Calculations on Fe3Co4Si (I4/mmm) with r2SCAN yield a maximum local moment m_max of 3.13 μB, a μ_0M_s of 2.04 T, a magnitude of the spin polarization at the Fermi level of 27 % and an energy by which FM order is favored over the best competing order of 201 meV per magnetic atom. With r²SCAN+U, we obtain for SrMn2F6 (Pbcn) a maximum local moment m_max of 4.19 μB, a μ_0M_s of 0.00 T and an energy by which FM order is favored over the best competing order of -7 meV per magnetic atom. With r2SCAN, we obtain for FePd6Bi (P4/mmm) a maximum local moment m_max of 3.66 μB, a μ_0M_s of 0.00 T, a magnitude of the spin polarization at the Fermi level of 0.00 % and an energy by which FM order is favored over the best competing order of -8.2 meV per magnetic atom. Calculations on EuMg2H6 (P4/mmm) with r2SCAN (remark: the magnetic order is undecided) yield a maximum local moment m_max of 6.69 μB, a μ_0M_s of 0.74 T, a magnitude of the spin polarization at the Fermi level of 100 % and an energy by which FM order is favored over the best competing order of 0.0 meV per magnetic atom. Calculations on ScMn2B2 (I4/mmm) with r2SCAN yield a maximum local moment m_max of 2.44 μB, a μ_0M_s of 0.00 T, a magnitude of the spin polarization at the Fermi level of 0.00 % and an energy by which FM order is favored over the best competing order of -184 meV per magnetic atom. With r2SCAN, we obtain for Cu3SiO4 (I-42m) (remark: the magnetic order is undecided) a maximum local moment m_max of 0.35 μB, a μ_0M_s of 0.13 T and an energy by which FM order is favored over the best competing order of 3 meV per magnetic atom. With r²SCAN+U+rVV10, we obtain for Fe21O23 (P1) a maximum local moment m_max of 3.93 μB, a μ_0M_s of 0.00 T and an energy by which FM order is favored over the best competing order of -46 meV per magnetic atom. Calculations on K2Cu(CO3)2 (Fdd2) with r²SCAN+U yield a maximum local moment m_max of 0.69 μB, a μ_0M_s of 0.08 T and an energy by which FM order is favored over the best competing order of 1 meV per magnetic atom. Calculations on Mn5ZnGa4 (P4/mmm) with r2SCAN (remark: the magnetic order is undecided) yield a maximum local moment m_max of 3.50 μB, a μ_0M_s of 0.28 T, a magnitude of the spin polarization at the Fermi level of 16 % and an energy by which FM order is favored over the best competing order of -53 meV per magnetic atom. Calculations on NbV3O8 (Cm) with r²SCAN+U yield a maximum local moment m_max of 1.38 μB, a μ_0M_s of 0.00 T and an energy by which FM order is favored over the best competing order of -2 meV per magnetic atom. With r2SCAN, we obtain for MnCu2Ag (Fm-3m) a maximum local moment m_max of 4.05 μB, a μ_0M_s of 0.00 T, a magnitude of the spin polarization at the Fermi level of 0.00 % and an energy by which FM order is favored over the best competing order of -17 meV per magnetic atom. Calculations on CsMgFeF6 (Imma) with r²SCAN+U yield a maximum local moment m_max of 4.08 μB, a μ_0M_s of 0.00 T and an energy by which FM order is favored over the best competing order of -32 meV per magnetic atom. Calculations on LiNiSbO4 (P4122) with r²SCAN+rVV10 yield a maximum local moment m_max of 1.64 μB, a μ_0M_s of 0.00 T and an energy by which FM order is favored over the best competing order of -4 meV per magnetic atom. Calculations on CeFeCo (Imma) with r2SCAN yield a maximum local moment m_max of 2.61 μB, a μ_0M_s of 0.52 T and a magnitude of the spin polarization at the Fermi level of 56 %. With HSEsol, we obtain for lacunar spinel GeV4S8 (remark: the magnetic order is undecided) a maximum local moment m_max of 1.64 μB and a μ_0M_s of 0.00 T. When GeV4S8 (F-43m) is measured, the ordered moment is 0.5 μB (for V, neutron diffraction). Calculations on Ni2FeSbO6 (R3) with r²SCAN+U yield a maximum local moment m_max of 3.97 μB, a μ_0M_s of 0.00 T and an energy by which FM order is favored over the best competing order of -29 meV per magnetic atom.